{"compound": "Al₁₂Ga₃Zn", "space_group": "P4/mmm", "system": "neutral Al-site vacancy (V_Al) (site 1 of 5), 32-atom supercell, referenced to the pure elements", "method": "PBEsol", "remark": "doubtful", "formation energy [eV]": 0.4}
{"compound": "InAl₂B₃P₃Sb₃", "space_group": "P31m", "method": "PBEsol", "volume [Å³ per atom]": 20}
{"compound": "Pb₃Sc₅", "space_group": "P6₃/mcm", "system": "Bi replacing Pb (Bi_Pb), 1 in every 12 substituted", "method": "PET-OMAD-S (machine-learned potential)", "substitution energy [eV]": -0.4}
{"compound": "Cu₂AuI₂Br₂", "space_group": "Cmm2", "method": "r2SCAN", "density of states within about 0.4 eV of the Fermi level [states/eV per atom]": 0.785}